Calculated properties

crystal; case; method; remark; result
a free-standing (100) film of 5 cation layers cut from α-PbO2-type (Pbcn) TiO2; indexed on a 4.5 × 5.5 × 4.9 Å cell, bare; PBEsol on r2SCAN+rVV10 geometries; not checked against measurements; "E_surf (mean of both faces) 1.3 J m-2; magnitude of the vacuum-level offset between the two faces 0.00 eV"
gaseous AsH2I; name: iodoarsine; PBE0-D3(BJ)//ωB97X-D3(BJ); "not checked against measurements; probably a little low, as the bonds to iodine come out too short"; "EA_v 0.33 eV; VDE of the anion 2.24 eV"
Ru(chd)(CO)2 adsorbed on Ru(0001); chd: 1,3-cyclohexadiene; rev-vdW-DF2; -; "net charge of the adsorbed species by Bader analysis -0.82 e; Δφ on adsorption at 1.59 nm² per adsorbate -0.63 eV; harmonic ν_max of the adsorbate 3103 cm⁻¹"
reaction Mo(CH2CHCH2)Cp(CO)2* → Mo(CH2CHCH2)(CO)2* + (Cp)* on Mo(110) precovered with 1.7 (Cp) per nm²; surface cell area 1.75 nm²; rev-vdW-DF2; "this method missed its lab check on clean surfaces' barriers; a lower path may have been missed; only an estimate, as no saddle converged; DFT didn't follow the whole path"; ETS relative to the gas-phase reactant -2.44 eV
β-phase Ga2O3 (C2/m) at a doping level of 3.2×10²¹ cm⁻³ (Ce substituting for 8.33% of the Ga atoms); neutral impurity under periodic boundary conditions, site surrounded by 6 O, cell held at the undoped r2SCAN lattice, without spin-orbit coupling; r2SCAN; "not checked against measurements; dopant states pin the Fermi level, so the carrier count is an estimate"; "band velocity relative to the undoped band's (corrected for the array's band folding, conduction band, at the level that 0.5 electrons per dopant would reach) 1.02; spectral weight kept by the unfolded band (conduction band, at the level that 0.5 electrons per dopant would reach) 80 %; share of the band on Ce (conduction band, at the level that 0.5 electrons per dopant would reach) 4.8 %; share of the band on the replaced atom before doping (conduction band, at the level that 0.5 electrons per dopant would reach) 4.1 %"
HfO2:(Sc,F) in the polar Pca2₁ phase, 3.12% cation-site Sc and 1.56% anion-site F; mechanically free, single Hf31ScO63F SQS, monodomain, long axis as 1, polarization as 3, sign of P taken from the fluorite reference; r2SCAN+rVV10; not checked against measurements; "elastic modulus C11 409 GPa; elastic modulus C22 414 GPa; elastic modulus C33 406 GPa; elastic modulus C23 134 GPa; elastic modulus C13 119 GPa; elastic modulus C12 157 GPa"
a 5-atom Al cluster on bare TiN(100); lowest form found, unreacted with the surface; r2SCAN+rVV10; "this method missed its lab check; a larger cell may hold a lower, longer shape"; "energy gain per atom on clustering of isolated adatoms (positive if clustering is favourable) 0.57 eV; single-atom removal energy, referenced to an isolated adatom on the surface 0.43 eV; energy per atom above the bulk-metal reference 0.33 eV; binding energy per atom relative to free atoms (positive = bound) 3.41 eV; dissociation energy into adsorbed 3-atom and 2-atom clusters 0.67 eV"
[MnF3(H2O)3]⁻(aq); distorted octahedral, sextet; ωB97M-V/SMD//B3LYP-D4 with no outer waters; -; "IAO charge on Mn 1.45 e; average intrinsic atomic orbital (IAO) charge per F ligand -0.83 e; mean IAO fragment charge per aquo ligand 0.01 e; q_IAO(most positive H) 0.419 e; spin population at the Mn center 4.78"
gas-phase reaction Mo(thd)3 + H2 → MoH(thd)2 + Hthd; thd: 2,2,6,6-tetramethyl-3,5-heptanedionato; transition-state theory on r2SCAN-D4//PBE0-D3(BJ); "not checked against measurements; the saddle lies below the separated products; oxidative addition wasn't searched"; "log10 of the rate per molecule in s⁻¹ at a co-reactant partial pressure of 100 Pa and 200 °C -11.6; log10 of the rate per molecule in s⁻¹ at a co-reactant partial pressure of 100 Pa and 300 °C -8.2; log10 of the rate per molecule in s⁻¹ at a co-reactant partial pressure of 100 Pa and 400 °C -6.4"
third transition state in the aqueous cleavage of the Si-O bond of Si(OH)2-O in the ring Si(OH)2O(Si(OH)2O) (a cluster model of strained SiO2) by water (helped by H3PO4); "3 further explicit waters, etchant at 1 mol/L, associative path; at this point: Si-O breaks and H transfer"; B3LYP-D4/C-PCM; -; "Si-O bond distance (bond to the leaving group) 2.089 Å; unsigned wavenumber of the imaginary mode 197 cm⁻¹"
amorphous porous organosilicate (SiCOH) with a 2:3 molar ratio of methyl groups to silicon (Si27C18O45H54 structural model); reaction Si-O + H2 → Si-H + H-O of one molecule with one Si-O bond, for one representative 1.63 Å Si–O bond, attacked Si coordinated by 3 O and 1 C, leaving O by 2 Si, Si–O–Si angle 133°; PBE0-D3(BJ) on r2SCAN+rVV10 geometries; "barely checked against measurements; the glass is a bond-switching model; probably about 0.2 eV too low, to judge by coupled cluster on molecules"; "transition state energy ETS (referenced to the free gas and pristine glass) 2.68 eV; activation energy relative to the molecule's lowest-energy state next to the bond 2.78 eV"
O interstitial near the amorphous HfO2/amorphous InGaZnO4 interface; 0.5 Å into the amorphous HfO2 from interface 1, bonded to 1 O + 1 Zn at charge +2, bonded to 1 Hf + 1 In + 1 Zn at charge -2; HSE06; "one site in one model; one charge is only metastable; the glass itself may hold the carrier; its depth differs with its charge; this method missed its lab check"; "Fermi level above the amorphous InGaZnO4 VBM at which charge states 0 and -1 have equal formation energy 2.65 eV; thermodynamic transition level (0/-1), energy below the conduction band minimum of amorphous InGaZnO4 -0.03 eV; Fermi level above the amorphous HfO2 VBM at which charge states 0 and -1 have equal formation energy 2.37 eV; thermodynamic transition level (0/-1), energy below the conduction band minimum of amorphous HfO2 3.18 eV"
Ga-doped wurtzite AlN with Ga on 66.7% of cation sites; fully relaxed, single Ga32Al16N48 SQS; r2SCAN; the same calculation in r2SCAN+rVV10 missed its lab check; thickness-mode electromechanical coupling coefficient kt² 2.3 %
gas-phase reaction MnEt(CO)5 → MnEt(CO)4 + CO; -; ωB97M-V//PBE0-D3(BJ); this method missed its lab check; "bond dissociation enthalpy at 298 K 84.0 kJ mol⁻¹; ΔG_rxn at 298 K and 1 bar 42 kJ mol⁻¹; ΔG_rxn at 500 K and 1 bar 11 kJ mol⁻¹; ΔG_rxn at 700 K and 1 bar -19 kJ mol⁻¹"
a 3-atom Rh cluster on α-cristobalite SiO2(101) with 4.9 single silanols per nm²; lowest heaped or upright form; r2SCAN+rVV10; -; "shortest Rh-Rh distance in the cluster 2.34 Å; nearest-neighbour distance to surface O 2.25 Å; net Bader charge of the cluster 0.09 e; Σm_Hirshfeld over the cluster atoms (spin only) 2.9 μB; adhesion energy relative to the free cluster frozen in its supported geometry (positive = bound) 1.82 eV"
gas-phase dissociation HfEtCl2⁻ → HfCl2 + C2H5⁻; -; ωB97M-V//ωB97X-D3(BJ); not checked against measurements; D(0 K) 4.07 eV
complex of one oxygen vacancy and one added hydrogen atom near the boundary between an amorphous Al2O3 film and bixbyite-phase In2O3(001); 1.9 Å from interface 1 on the amorphous Al2O3 side; HISS; "one site in one model; one charge is only metastable; the passivant doesn't stay bonded at the defect; includes a wider rearrangement of the stack; its depth differs with its charge; the same calculation in HSE06 missed its lab check"; ε(+3/+1) relative to the valence band maximum of bixbyite In2O3 4.41 eV
SiO2/Si0.75Ge0.25(110) strained to Si; "Si atom (bonded to 4 Si at 2.33 to 2.35 Å; 2.9 Å into the Si0.75Ge0.25 from the interface) in a stack"; PBEsol ΔSCF on HSE06 geometries; "atoms' shifts narrowly missed their lab check; one small model of the interface; the frozen core made Si's shifts 12% too large in test molecules"; "Si 2p binding energy shift relative to the average inside the Si0.75Ge0.25 layer -0.14 eV; initial-state (IS) term of the Si 2p core-level shift (CLS) with the mean line inside the Si0.75Ge0.25 set to zero -0.24 eV; final-state part of the Si 2p CLS (vs. Si0.75Ge0.25 interior mean) 0.10 eV"
a stack of MoSe2, MoSe2 and WSe2 (bottom to top) in AbA BcB CbC stacking; sites lettered from the bottom, anions in capitals, strained to a common lattice; HSE06 on r2SCAN+rVV10 geometries; not checked against measurements; theoretical VBM–CBM gap 1.6 eV
isolated neutral Ti–Cu atom pair; lowest state found, referenced to the free atoms; scalar-relativistic Hartree-Fock; not checked against measurements; "interaction energy at a separation of 0.5 Å 1115.1 eV; interaction energy at a separation of 0.6 Å 575.9 eV; interaction energy at a separation of 0.7 Å 321.0 eV; interaction energy at a separation of 0.8 Å 191.8 eV; interaction energy at a separation of 0.9 Å 119.8 eV; interaction energy at a separation of 1 Å 76.37 eV"
Si-terminated IrSi(011) slab with one I atom substituted for Si in its uppermost atomic plane; b < a < c setting; r2SCAN+rVV10 on rescaled rev-vdW-DF2 geometries; "the same calculation in rev-vdW-DF2 missed its lab check on pure metals; reference state: a whole plane shifted sideways, so it may depend on the slab's size"; energy of segregation from the corresponding site 4.5 Å deep to this site (negative if favorable) -3.53 eV
an isolated pair of neutral Rb and Rh atoms; lowest electronic state found, relative to the separate atoms; scalar-relativistic MP2; not checked against measurements; "interaction energy at a separation of 0.45 Å 3416.5 eV; interaction energy at a separation of 0.5 Å 2443.6 eV; interaction energy at a separation of 0.6 Å 1359.3 eV; interaction energy at a separation of 0.7 Å 814.8 eV; interaction energy at a separation of 0.8 Å 501.4 eV; interaction energy at a separation of 0.9 Å 305.8 eV"
ZrO2 with the monoclinic P21/c structure and dual cation substitution by Sc (3.12%) and Ta (3.12%); fully relaxed, single Zr30ScTaO64 SQS; r2SCAN+rVV10; not checked against measurements; "smallest pseudocubic lattice constant 5.123 Å; intermediate pseudocubic lattice parameter 5.221 Å; long-axis lattice parameter of the pseudocubic cell 5.288 Å"
interstitial O in amorphous In-Ga-Zn oxide (In:Ga:Zn = 5:1:3); at a site where it rests at charge 0 as a peroxide ion, with O bonded to Ga at 1.87 Å, In at 2.20 Å, and O bonded to Zn at 1.98 Å, Zn at 2.07 Å; HSE06 (relaxed in HSE06); "a learned potential made the glass; not checked against measurements, and a related check on crystals missed; one site in one model"; "(0/-1) level's depth below the conduction band minimum 0.31 eV; (-1/-2) level's depth below the conduction band minimum 0.77 eV; (0/-2) level relative to the valence band maximum 1.62 eV; (0/-1) level relative to the valence band maximum 1.85 eV; (-1/-2) level relative to the valence band maximum 1.39 eV"